DFT results

Crystal; Space group; System; Method; Volume [Å³/atom]
Bi8Te3; R-3m, #166; uniaxial strain ε = -2% along [0001]; r²SCAN+D3(BJ); 35